At the TPSS level, monoclinic Zn3Hg2CdO6 in Cm shows a volume of 15 Å³ per atom.
At the GFN1-xTB (tight binding) level, hexagonal ordered W0.5Mo0.5S2 in P-6m2 (remark: doubtful: it relaxed to a cell whose proportions differ from the given one's by over 8%) shows a volume of 17 Å³ per atom.
At the WC level, In4PAsSb2 in I-4 shows a volume of 30 Å³ per atom.
At the DFT-PBE level, trigonal Al2Ga3ScAs6 in P3m1 shows a volume of 25 Å³ per atom.
At the DFT-PBEsol level, tetragonal Zr2CN in P4/mmm shows a volume of 12 Å³ per atom.
At the DFT-PBE level, tyrrellite (Co2CuSe4) shows a volume of 18 Å³ per atom.
At the PET-OMat-S (machine-learned potential) level, PdFe in P-3m1 shows a volume of 14 Å³ per atom.
According to PET-OMAD-S (machine-learned potential), monoclinic GeSi2O6 in C2 ((001) biaxial strain, ε = -0.8%) has a volume of 13 Å³ per atom.